Simulation summary

Within PBEsol, diffusion of the pair of substitutional Ta and a vacancy on Al sites along the Σ5 (310)[001] symmetric tilt grain boundary in L12 Al3Sc (remark: not checked against measurements) is found to have a segregation energy from the same defect in bulk Al3Sc (negative if bound) of -2.43 eV.

diffusion of the pair of substitutional Mg and a vacancy on Al sites along the coincidence interface of Al3Sc(111) with O-terminated α-quartz SiO2(0001) (3:4 heterointerface supercell, azimuthal angle 30°, misfit strain of 1.7% and 1.7% accommodated in SiO2) was studied in r2SCAN (remark: this method missed its lab check; an idealized interface; a lower structure may exist), where its segregation energy from the same defect in bulk Al3Sc (negative if bound) equals -3.11 eV.

Within PBEsol, diffusion of the pair of substitutional Cl and a vacancy on Al sites along the coincidence interface of Al3Sc(111) with Ti-terminated TiN(111) (1:4 heterointerface supercell, azimuthal angle 0°, misfit strain of -3.4% and -3.4% accommodated in TiN) (remark: the same calculation in r2SCAN missed its lab check; an idealized interface) is found to have a segregation energy from the same defect in bulk Al3Sc (negative if bound) of 0.02 eV.

diffusion of the interstitial H along the coincidence interface of Al3Sc(111) with two sheets of graphene (coincidence lattice of 3:16 surface meshes, azimuthal rotation 30°, graphene strained by 1.8% and 1.8%) was studied in rev-vdW-DF2 (remark: the same calculation in r2SCAN missed its lab check; an idealized interface), where its segregation energy from the same defect in bulk Al3Sc (negative if bound) equals -1.10 eV.